Computed values

Formula  Symmetry  Case  Theory  Remark  Result
transition state of the gas-phase ligand exchange Ti(CH3)2Cp2 + AlCl3 → Ti(CH3)2CpCl + AlCpCl2  -  singlet channel, step 2 out of 2  ωB97X-D3(BJ)  -  Ti-C distance (bond that the reaction breaks) 3.56 Å; Ti-C Mayer bond order (bond that the reaction breaks) 0.04; Al-Cl distance (bond that the reaction breaks) 2.37 Å; Al-Cl Mayer bond order (bond that the reaction breaks) 0.53; Ti-Cl distance (bond that the reaction forms) 2.36 Å; Ti-Cl Mayer bond order (bond that the reaction forms) 0.72
TS2 of H2SO5-mediated oxidation of the Si-Ge bond in the Si(GeH3)2(OH)-GeH3 cluster (SiGe model) in aqueous solution  -  3 further explicit waters, etchant at 1 mol/L, its parts already together, multistep oxidation; at this point: Ge-O forms, Si-Ge breaks, O-O breaks and 2 H transfers  B3LYP-D4/C-PCM  -  Si-Ge distance (bond to the leaving group) 2.461 Å; magnitude of the imaginary frequency 348 cm-1
anatase TiO2  -  bismuth atom occupying a titanium lattice site, charge 0, spin 1/2, about D2d symmetry, nucleus: O with 2 Ti at 1.97 to 1.99 Å and 1 Bi at 2.18 Å, 2.18 Å from the atom with the most spin, mean of 2 alike  HSE06 hybrid DFT  this charge is never the stable one  isotropic ¹⁷O hyperfine coupling a -25.3 MHz; axial ¹⁷O hyperfine coupling b (A∥ = a + 2b) -18.9 MHz; quadrupole coupling eQVzz/h of ¹⁷O 3.70 MHz; field-gradient asymmetry η 0.47; net spin on the atom (in its Voronoi cell) 0.114 electrons; net s spin on the atom (in its PAW sphere) 0.004 electrons
diamond(111), with one H on each top C atom, after replacing 18.3 H per nm² by F  -  reaction H(surface) + HF(g) → F(surface) + H2(g), surface area of 0.88 nm² per cell  r2SCAN+rVV10  this method missed its lab check on metals  mean reaction energy (from zero up to this coverage) 1.10 eV; mean reaction energy (from 13.7 per nm² up to this coverage) 1.56 eV
AuAl2  Fm-3m  scandium atom occupying a gold lattice site  RPBE on r2SCAN geometries  not checked against measurements  solution energy (against bulk Sc and bulk Au) 2.91 eV
reaction Cu(hfac)* → Cu* + hfac* on Al/Cu-terminated θ-CuAl2(101)  -  hfac: hexafluoroacetylacetonate  RPBE//rev-vdW-DF2  this method puts whole depositions too far uphill; the surface itself rearranges  reaction energy (each species adsorbed separately) 0.24 eV
substrate-free HfO2 film 6 cation layers thick, cut parallel to the (101) plane of the tetragonal P42/nmc crystal  -  indexed on a 3.6 × 3.6 × 5.2 Å cell, with 2 H2O taken up on each face, doped with 2 Gd for Hf and 1 O vacancy per 45 Å² cell, dopants in the second cation layer at the face with the lower vacuum level before doping  r2SCAN+rVV10  not checked against measurements; sensitive to the arrangement of H  change on doping in the vacuum-level step (face with the higher vacuum level before doping minus face with the lower vacuum level before doping) 1.24 eV
clean Rh(111) surface  -  band of the antisymmetric N-C stretch of CH3 bonded to N (mixed with the rock of CH3 bonded to N; the lower in wavenumber of 2 such; one mode per cell) at the reacting site before the step NMe2* + H* → HNMe2 (earlier: HNMe2 dissociates at a bond to H), in-plane cell area of 1.0 nm²  DFT (PBEsol)  not checked against measurements  infrared intensity (per cell, field normal to the surface) 0.0 km/mol
attack of aqueous F⁻, accompanied by NH4⁺, on SiGe (modeled by the GeH(SiH3)2-SiH3 cluster) with rupture of the Ge–Si bond  -  microsolvated by 3 additional H2O, c(preassociated etchant) = 1 mol/L, direct path without an adduct  r2SCAN-D4/SMD//B3LYP-D4  this method missed its lab check; the change with temperature is unreliable; ωB97M-V's barriers for Ge and SiGe are far above those from measured etch rates  log10 of the Eyring rate per bond in s⁻¹ (80 °C, 1 mol/L of preassociated etchant) -15.6
c-BP  -  manganese atom occupying a boron lattice site  G0W0 from r2SCAN + r2SCAN relaxation energies  less sure for a partly filled d or f shell; a charge may not be stable; not converged with the cell's size; not checked against measurements  transition level above valence band (0/-1) 2.02 eV
interstitial C at the coincidence interface of Si-terminated NiSi2(111) with O-terminated α-quartz SiO2(0001)  -  interfacial solute density of one atom per 0.88 nm², 7:4 surface cells in coincidence at 19.1°, SiO2 side strained by 2.4% and 2.4%  r2SCAN meta-GGA  not checked against measurements; an idealized interface, with no sites tried inside the SiO2; the partner has distorted; the conductor would break within itself first; the bare oxygen-rich face may have a lower form  free-surface segregation energy from an interstitial site in bulk NiSi2 (negative if bound) (solute on the NiSi2 fracture surface) -2.43 eV
thermal ALD of MoSi2 on Si-terminated hexagonal MoSi2(10-11) from MoH2Cp2, then Si2Cl6, then H2  -  doses: 10 Pa for 2 s then 100 Pa for 10 s then 100 Pa for 10 s, with 5 s purges  a mean-field microkinetic model on r2SCAN+rVV10//rev-vdW-DF2 (worse than guessing on published processes)  this model missed its lab check; growth from the precursor alone may be false; the model has no sink for the precursor's carbon, so any that stays limits growth; no growth of MoSi2; that may be false, as this functional puts deposition too far uphill  net Mo growth per cycle (100 °C) 0.00 atoms/nm²; net Si growth per cycle (100 °C) 0.00 atoms/nm²
indium gallium oxide (amorphous, 1 In per 2 Ga)  -  In atom (neighbours O at 2.06, 2.10, 2.14, 2.18 and 2.28 Å; nearest metal Ga at 3.06 Å; 3.8 Å from the defect) at an O vacancy holding one H (charge 0; as H on metal; the missing O was bonded to 4 In; nearest metals In at 2.0 Å, In at 2.3 Å, In at 2.4 Å, Ga at 3.4 Å and Ga at 3.6 Å)  LAK on r2SCAN geometries  a learned potential made the glass; it may ionize in a larger cell; this form is never the stable one in HSE06  net s spin on the atom (in its PAW sphere) 0.011 electrons; net p spin on the atom (in its PAW sphere) 0.000 electrons; net d spin on the atom (in its PAW sphere) 0.000 electrons
clean Al(111) surface  -  C atom (in C4F4; bonded to F and 2 C; C-F 1.35 Å, C-C 1.35 to 1.45 Å) of reacted hexafluorobutadiene (split into 2 × F (on Al) and C4F4 (on Al)), surface concentration Γ = 0.91 nm⁻²  r2SCAN ΔSCF on r2SCAN+rVV10 geometries  its lab check passed, but had no case like this; other products may be lower  core-level C 1s binding energy (from the Fermi level, calibrated to one measured line) 286.22 eV
fluorinated bixbyite Y2O3(111) with a bridging fluorine density of 3.1 × 10¹⁴ cm⁻²  -  Si atom (in C3H9Si; bonded to 3 C, and to O of the surface) of reacted SiMe3Cl (split into C3H9Si (on O) and Cl (on Y)), surface concentration Γ = 0.52 nm⁻²  r2SCAN on r2SCAN+rVV10 geometries  other products may be lower  Bader charge of Si (ground state) 2.90 e; Bader charge of Si (with the core hole, counting its charge) 2.22 e; adsorbate's gain of Bader electrons with the core hole (which overstates the charge transfer) 0.26
gaseous PdCp2⁻  -  doublet, rearranged, anion of: bis(cyclopentadienyl)palladium  ωB97X-D3(BJ)  -  zero-point energy 4.453 eV
Nb  Im-3m  solute Os atoms  RPBE on r2SCAN geometries  the same calculation in r2SCAN missed its lab check on differences between solutes  equilibrium activation energy of diffusion by vacancies, from its most stable site 4.31 eV
hydroxylated (101) face of α-cristobalite SiO2 with 4.9 OH nm⁻² present as single silanols  -  band of the C-C stretch of CH bonded to two C and Ru (mixed with the bend of CH bonded to two C and Ru; the higher in wavenumber of 2 such; 2 modes per cell) at the reacting site before the step O-Ru(C5H5)* + HCOOH → O-Ru(O2CH)* + CpH (earlier: RuCp2 binds at O-H and loses Cp as CpH), in-plane cell area of 1.6 nm²  r2SCAN+rVV10  not checked against measurements  infrared intensity (per cell, field normal to the surface) 0.6 km/mol
Mo  Im-3m  interstitial iodine diffusion  PBEsol + harmonic transition-state theory on rescaled r2SCAN geometries and vibrations  not checked against measurements; the small cell strains the interstitial, raising its energy; the small cell strains the saddle, raising its energy; most of the impurity would be trapped at vacancies, so a measured diffusivity would be lower  log10 of the diffusivity in m²/s (100 °C) -15.8; log10 of the diffusivity in m²/s (400 °C) -12.3; log10 of the diffusivity in m²/s (800 °C) -10.7; activation energy of diffusion (Arrhenius slope at 400 °C) 0.58 eV; log10 of the diffusion prefactor D0 in m²/s (400 °C) -8.0
gaseous Ni(OH)(dmap)  -  name: (1-dimethylamino-2-propoxo)(hydroxo)nickel  B2GP-PLYP-D3(BJ)//ωB97X-D3(BJ)  not checked against measurements; spin-contaminated  adiabatic ionization energy 8.39 eV
tetragonal SrTiO3  I4/mcm  Cr on Ti's site, charge 0, spin 1, about C1 symmetry, nucleus: Ti with 6 O at 1.87 to 2.06 Å, 3.86 Å from the atom with the most spin, mean of 2 alike  PBEsol on HSE06 geometries  some of the distortion may be the host's own  net spin on the atom (in its Voronoi cell) 0.020 electrons
AlN(0001) with 0.75 F per top-layer Al atom  -  surface Al atom (bonded to 3 N; 2.0 Å below the adsorbate-free surface's top heavy atom) beside intact adsorbed acetylacetone (enol), surface concentration Γ = 1.00 nm⁻²  PBEsol ΔSCF on r2SCAN+rVV10 geometries  its lab check passed, but had no case like this; the slab has an unscreened polarization field; the slab's own field lowers the top's lines by roughly 0.55 eV against the substrate's; a bond of the surface opens  core-level Al 2p3/2 binding-energy shift (relative to the substrate's own line) 0.67 eV
the aqueous cleavage of the Sc-O bond of Sc(OH)2(H2O)-OSi(OH)3 (a cluster model of a silicate of Sc) by H3PO4  -  3 further explicit waters, etchant at 1 mol/L, a path on which the metal first binds the new group  ωB97M-V/SMD//B3LYP-D4  this method missed its lab check; includes the metal's uptake of water; the metal may hold too few waters; forms with a further bridge, which can be much lower, were left out  electronic energy of the reactant complex relative to the separated reactants -179.5 kJ/mol; electronic energy of the first transition state relative to the separated reactants (Sc-O forms) -160.8 kJ/mol; electronic energy of the first intermediate relative to the separated reactants (with the bond whole and a new group other than water on the metal) -208.3 kJ/mol; electronic energy of the second transition state relative to the separated reactants (H transfer) -160.3 kJ/mol; electronic energy of the second intermediate relative to the separated reactants (with the bond whole and a new group other than water on the metal) -175.2 kJ/mol; electronic energy of the third transition state relative to the separated reactants (Sc-O breaks) -158.3 kJ/mol
NH3* → NH2* + H* on Ru(0001) already carrying 2.9 × 10¹⁴ CH2CHCH2/cm²  -  in-plane cell area 1.02 nm²  harmonic transition-state theory on optB88-vdW//rev-vdW-DF2  the same calculation in rev-vdW-DF2 missed its lab check on clean surfaces' barriers; any barrier to entering the layer is left out  log10 of the reaction probability per collision from the gas (300 °C, if the layer doesn't block it) -4.6